Simulation summary

PBE run on Al3As2Sb in P3m1, (11-20) biaxial strain, ε = -1.5% finished: strain-induced change in total energy = 4.651 meV atom⁻¹, ⟨σ_∥⟩ (tension positive) = -1.940 GPa
PBE run on RuPtS4 in Cmmm, at p = 9 GPa finished: cell volume per atom = 17.2 Å^3/atom
PBEsol run on ordered LiIn0.5Al0.5 in Fm-3m, lattice fixed to that of Li2AgAl finished: lowest zone-center optical phonon frequency (negative if imaginary) = 182.1 cm-1
LAK run on InGa2AlSe6 in R3 (remark: doubtful: it includes the strain energy of another functional's geometry) finished: heat of formation = -0.55 eV atom⁻¹
MACE-MPA-0 (machine-learned potential) run on CdSiCl6, sheet finished: average two-dimensional elastic modulus E_2D = 17.36 N/m
PBE run on SrHg2CO in P3m1 finished: density of states N(E) averaged over approximately E_F ± 0.2 eV = 0.234 states/eV per atom
LDA run on SnHfS2Se2 in P3m1, lattice fixed to that of SnPtS2Se2 finished: computed direct band gap = 1.034 eV
PET-OMat-S (machine-learned potential) run on RuNiSi in F-43m finished: elastic stiffness constant C11 = 194.0 GPa, elastic stiffness constant C12 = 181.7 GPa, elastic stiffness constant C44 = -3.76 GPa
PBE run on Hf5NbC2N4 in P-3m1 finished: cell volume per atom = 11.9 Å^3/atom
MACE-MPA-0 (machine-learned potential) run on HfCrO5 in Pm (remark: doubtful: it relaxed to a cell whose proportions differ from the given one's by over 8%) finished: cell volume per atom = 13.2 Å^3/atom
PET-OMAD-S (machine-learned potential) run on Y5Ni2Bi in I4/mcm, (001) biaxial strain, ε = -2.4% finished: cell volume per atom = 24.0 Å^3/atom
PBEsol run on rutile tin dioxide in P42/mnm, +2% strain along [100], no Poisson relaxation finished: avg. NN distance r_NN = 2.080 Å, shortest center-to-vertex distance in the O coordination polyhedron = 2.080 Å, maximum first-shell bond length around oxygen = 2.090 Å
PBE run on InGa2As3 in P63mc, lattice fixed to that of InGa2Sb3 finished: K_0 = 15 GPa
PET-OMat-S (machine-learned potential) run on Mn6SnGeC2 in P4/mmm finished: elastic stiffness constant C44 = 49.07 GPa
PBEsol run on In5Ga2N7 in R3m finished: lattice parameter along the a axis = 3.428 Å, cell length c = 59.11 Å, theoretical density = 6.722 g/cm³, avg. NN distance r_NN = 2.061 Å
PET-MAD-S 1.6+D3(BJ) (machine-learned potential) run on hexagonal cesium magnesium chloride in P63/mmc, (0001) biaxial strain, ε = +0.5% finished: cell volume per atom = 27.9 Å^3/atom